| compound | case | theory | remark | minimum energy thermochemically required for the reaction at 0 K [eV] |
|---|---|---|---|---|
| the gas-phase dissociative electron attachment e⁻ + Ir(CO)(CNMe) → Ir(CO) + CNMe⁻ (as loosely held pieces) | CNMe: methyl isocyanide | r2SCAN-D4//ωB97X-D3(BJ) | not checked against measurements | 2.61 |
| gas-phase dissociative electron attachment e⁻ + Mo(MeCp)(CO)2(NO) → Mo(CO)2(NO)⁻ + MeCp | - | r2SCAN-D4//ωB97X-D3(BJ) | not checked against measurements | 3.05 |
| the gas-phase dissociative electron attachment e⁻ + TaCl4(StBu) → TaCl3(StBu) + Cl⁻ | - | r2SCAN-D4//ωB97X-D3(BJ) | not checked against measurements | 0.03 |
| dissociative electron capture by gaseous (COF)2 to give CFCFO + O⁻ | parent molecule: oxalyl fluoride | CCSD(T)//ωB97X-D3(BJ) | not checked against measurements; a ground state's spin is unsure | 6.25 |
| dissociative electron ionisation of isolated Ru(CO) (products: Ru, CO⁺, 2 e⁻) | - | r2SCAN-D4//ωB97X-D3(BJ) | not checked against measurements; an atom's spin-orbit lowering may be too small | 16.26 |
| gas-phase reaction e + CI2 → CI + I⁺ + 2e | - | r2SCAN-D4//ωB97X-D3(BJ) | - | 12.53 |
| Br atom loss on electron ionization of gaseous AuBr3 leaving a rearranged AuBr2⁺ cation and 2 free electrons | - | PBE0-D3(BJ)//ωB97X-D3(BJ) | not checked against measurements; a ground state's spin is unsure | 11.17 |
| reaction NiPr(g) + e⁻ → (CH3)2CN⁻(g) + H(g) | parent molecule: isopropylnitrene | ωB97M-V//ωB97X-D3(BJ) | not checked against measurements | 0.69 |
| process AuH(g) + e⁻ → Au(g) + H⁺(g) + 2e⁻ | - | r2SCAN-D4//ωB97X-D3(BJ) | not checked against measurements | 16.83 |
| the gas-phase dissociative ionization e⁻ + BCl2(NEtMe) → BCl(NEtMe)⁺ + Cl + 2 e⁻ | - | ωB97M-V//ωB97X-D3(BJ) | not checked against measurements | 11.37 |
| gas-phase ion-pair formation e⁻ + AgCl(CNMe) → Ag(CNMe)⁺ + Cl⁻ + e⁻ | CNMe: methyl isocyanide | CCSD(T)//ωB97X-D3(BJ) | not checked against measurements | 6.45 |
| dissociative electron capture by gaseous MoOFCl to give MoFCl + O⁻ | - | CCSD(T)//ωB97X-D3(BJ) | not checked against measurements; some of this molecule's thresholds have a large triples correction | 5.46 |
| gas-phase dissociative electron attachment e⁻ + CF3COMe → CH3C(O)CF2⁻ + F | parent molecule: 1,1,1-trifluoroacetone | r2SCAN-D4//ωB97X-D3(BJ) | not checked against measurements | 3.32 |
| gas-phase dissociative ionization e⁻ + Ti(vinyl)Cl3 → Ti(vinyl)Cl2 + Cl⁺ + 2 e⁻ | - | ωB97M-V//ωB97X-D3(BJ) | not checked against measurements | 16.80 |
| the gas-phase dissociative ionization e⁻ + GeOI2 → GeI2 + O⁺ + 2 e⁻ | - | CCSD(T)//ωB97X-D3(BJ) | not checked against measurements | 17.18 |
| gas-phase dissociative electron attachment e⁻ + InH2(iPr) → InH2 + iPr⁻ | - | CCSD(T)//ωB97X-D3(BJ) | not checked against measurements | 2.59 |